First-principles data

Calculations on the Ni$_7$Ge$_2$Si(1 0 0) surface [I4/mmm, No. 139] (film thickness 7.2 Å) with r2SCAN meta-GGA yield a mean nearest-neighbour (NN) spacing of 2.295 Å, a film thickness (nucleus to nucleus) of 6.483 Å and a shortest interatomic distance of 2.221 Å.
Calculations on the Mn$_2$GdSi$_2$(1 0 0) surface [I4/mmm, No. 139] (film thickness 7.7 Å) with GGA-PBEsol yield a mean nearest-neighbour (NN) spacing of 2.448 Å, a film thickness (nucleus to nucleus) of 5.862 Å and a shortest interatomic distance of 2.306 Å.
Calculations on a (101) film of Hf3Zn2In (about 12 Å thick ({301} on the underlying tetragonal axes), with Cu for the outermost Zn) with GGA-PBEsol yield a mean nearest-neighbour (NN) spacing of 2.816 Å, a separation of the outermost nuclei along the surface normal of 10.23 Å and a d$_{NN}$ between a substituted site and the rest of the film of 2.696 Å.
With HSE06 hybrid DFT, we obtain for the Sn$_2$BaTe$_3$(1 1 0) surface [Pmc2$_1$, No. 26] (film thickness 4.1 Å) a mean nearest-neighbour (NN) spacing of 2.989 Å, a film thickness (nucleus to nucleus) of 3.216 Å and a shortest interatomic distance of 2.846 Å.